Calculated properties

Q: What does rev-vdW-DF2//r²SCAN+rVV10 give for initially bare Mo(110), after adsorbing 14.3 S per nm² (0.84 nm² cell) (remark: a rebuilt layer, which a real surface needn't reach; r2SCAN+rVV10 missed its lab check on level shifts)?
A: The work function is 5.50 eV and the ΔΦ relative to the unmodified surface is 0.72 eV.

Task: estimate the r²SCAN+rVV10 result for coherently strained Au on Nb(100) (3 ML thick).
Answer: work function 5.17 eV, min. distance, first deposited layer to substrate niobium atoms 2.80 Å, QTAIM (Bader) charge per atom of the first layer -0.65 e, layer-resolved Hirshfeld spin moment per atom of the top layer, absolute value 0.00 μB and first moment of the top layer's d-projected DOS relative to E_F -3.30 eV